PET-OMat-S (machine-learned potential) predicts that Zn2NiMnTe4 (Pmm2) has a formation enthalpy of -0.23 eV atom⁻¹. PET-OMAD-S (machine-learned potential) gives Pb6SSe2Te3 (C2) a formation enthalpy of -0.44 eV atom⁻¹. PET-OMat-S (machine-learned potential) predicts that AlHf6SiC4 (P-6m2) has a formation enthalpy of -0.88 eV atom⁻¹. DFT-PBE predicts that AlGaIn2O6 (R3) has a formation enthalpy of -1.93 eV atom⁻¹. DFT (LDA) gives TaHfVSe6 (P3m1) (remark: doubtful: it includes the strain energy of another functional's geometry) a formation enthalpy of -0.90 eV atom⁻¹. DFT-PBE predicts that Ni3Nb2Ta (Pmma) has a formation enthalpy of -0.16 eV atom⁻¹. SevenNet-0 (machine-learned potential) predicts that ZnB4Sn (Pmmm) (remark: doubtful: it relaxed to a cell whose proportions differ from the given one's by over 8%) has a formation enthalpy of 0.40 eV atom⁻¹. TPSS predicts that VTaC2 (R-3m) (remark: doubtful: it includes the strain energy of another functional's geometry) has a formation enthalpy of -0.60 eV atom⁻¹. DFT-PBE gives GaLiO2 (Cmmm) a formation enthalpy of -1.99 eV atom⁻¹. PBE+D3(BJ) predicts that MoWSSe3 (P3m1) has a formation enthalpy of -0.72 eV atom⁻¹. DFT-PBEsol gives MoTa3Se6 (R3) a formation enthalpy of -0.54 eV atom⁻¹. MACE-MPA-0 (machine-learned potential) gives SnMgP2 (I-42d) a formation enthalpy of -0.33 eV atom⁻¹.